Calculated properties

| Crystal | Space group | Case | Method | Remark | Result |
|---|---|---|---|---|---|
| gaseous WCl2F4 | - | - | ωB97X-D3(BJ) | - | electric dipole moment 0.00 D |
| interstitial F in the subsurface of Al/Ru-terminated RuAl(110) | - | the most weakly bound atom of an adsorbed layer of 5.3 F atoms/nm² (4 per cell), with the others left on the surface, most stable site 2.15 to 4.3 Å deep | rev-vdW-DF2 | metastable, as a structure with a displaced host atom lies over 1 eV lower | vertical offset of F above the highest atoms of the clean substrate -3.36 Å; closest fluorine–aluminum contact distance 1.93 Å; closest fluorine–ruthenium contact distance 2.07 Å; d(F–F) to the nearest other atom of the adlayer 5.91 Å; net Bader charge of F -0.93 e |
| amorphous gallium zinc oxide with an atomic Ga:Zn ratio of 1:1 | - | O atom (bonded to 1 Ga and 2 Zn; to 2 Ga and 2 Zn without the defect; 3.39 Å from the defect) at an O vacancy (charge +2; the missing O was bonded to 2 Ga and 1 Zn; nearest metals Ga at 2.0 Å, Ga at 2.4 Å, Zn at 2.7 Å, Ga at 3.5 Å and Ga at 3.7 Å) | r2SCAN | not checked against measurements; a learned potential made the glass; without the cell's charged background, about 0.2 eV higher per unit of positive charge; with the core hole its sign may differ | ΔEB(O 1s, initial state) with respect to the pristine-film O average 0.19 eV; initial-state oxygen 1s core-electron binding energy minus that of the same atom without the defect -0.36 eV |
| surface reaction BH2OC(CH3)(CHC(CH3)(O))_ads → acac_ads + BH2_ads on Mo(321) | - | acac: acetylacetonate | harmonic transition-state theory on rev-vdW-DF2 | this method missed its lab check on barriers; a lower, chelated state may have been missed | decadic logarithm of the forward rate coefficient in s⁻¹ at 200 °C 8.3; decadic logarithm of the forward rate coefficient in s⁻¹ at 300 °C 9.1; decadic logarithm of the forward rate coefficient in s⁻¹ at 400 °C 9.7 |
| aqueous cleavage of the Ge-Si bond of GeH2-Si on an edge of a ten-atom cage cut from silicon and capped with H, as on a (100) face, with Si elsewhere (a cluster model of SiGe) by OH⁻ | - | 3 further explicit waters, etchant at 1 mol/L, direct path with no adduct | PBE0-D3(BJ)/SMD//B3LYP-D4 | this method missed its lab check | ΔG(separated reactants → reactant complex) at 25 °C 30.5 kJ mol⁻¹; G(intermediate) − G(separated reactants) at 25 °C (bond broken, new group on the center) 86.3 kJ mol⁻¹; Gibbs free energy of the second transition state (H transfer) relative to the separated reactants at 25 °C 114.0 kJ mol⁻¹; ΔGPC relative to isolated reactants (T = 25 °C) 60.6 kJ mol⁻¹ |
| h-boron nitride | - | complex formed by C at the N position and Be at the B position (C(N)–Be(B)), at the measured lattice, charge +1, spin 1/2, about Cs symmetry, nucleus: B with 3 N at 1.44 to 1.46 Å, 1.46 Å from the atom with the most spin, mean of 2 alike, the higher in isotropic coupling's size of 2 such | r2SCAN on HSE06 geometries | - | CQ(¹¹B) 3.81 MHz; net spin within the atom's Voronoi cell -0.002 electrons |
| α-aluminium oxide | R-3c | Ta at the Al position (Ta(Al)), charge +1, spin 1/2, about C1 symmetry, nucleus: Ta with 6 O at 1.91 to 2.09 Å, part of the defect and with the most spin | HSE06 | - | net spin within the atom's Voronoi cell 0.720 electrons; atomic s spin population ρs (PAW sphere) 0.095 electrons; spin-up minus spin-down p occupation in the atom's PAW sphere 0.002 electrons; d contribution to the site's PAW-sphere spin magnetisation 0.733 electrons; f-orbital spin population in the atom's PAW sphere 0.001 electrons |
| heavily Sb-doped Si3Ge (P-4m2) with 0.521% substitution on the Si sublattice (1.9×10²⁰ cm⁻³) | - | ordered alloy, periodic array of neutral dopants, site beside 2 Si and 2 Ge, at the undoped r2SCAN lattice, site symmetry mm2, no spin-orbit coupling | TASK on r2SCAN geometries | not checked against measurements; another form is close in energy, and other methods may prefer it; the sampled k-points may miss some valleys | Fermi energy above the conduction band edge for jellium doping of the pure host to the same electron density 0.269 eV |